Simulation summary

compound, space group, functional, ΔH_f [eV per atom]
Ag2BaP2, I4/mmm, PET-OMAD-S (machine-learned potential), -0.5